| crystal | space group | method | E_f [eV atom⁻¹] |
|---|---|---|---|
| FeB2 | Pmmn | optPBE-vdW | -0.24 |